First-principles data

| Compound | System | Theory | Remark | Length of the breaking Ni-N bond in the transition state [Å] | Magnitude of the imaginary vibrational wavenumber at the saddle point, slab kept rigid [cm⁻¹] | net Bader charge of the adsorbate at the transition state [e] | ΔE<sub>ZPE</sub>‡ for the forward reaction [eV] |
|---|---|---|---|---|---|---|---|
| the reaction Ni(tmeda)* → Ni* + tmeda* on Al-terminated Ni2Al3(10-11) | tmeda: tetramethylethylenediamine | rev-vdW-DF2 | the surface itself rearranges | 2.75 | 81 | -1.72 | -0.02 |
| Ni–CH<sub>3</sub>N(CH<sub>3</sub>)CH<sub>2</sub>CHN(CH<sub>3</sub>)CH<sub>3</sub> bond cleavage in adsorbed Ni(CH<sub>3</sub>N(CH<sub>3</sub>)CH<sub>2</sub>CHN(CH<sub>3</sub>)CH<sub>3</sub>) on Ni(111), with both fragments staying adsorbed | - | rev-vdW-DF2 | - | 2.78 | 70 | 0.03 | -0.01 |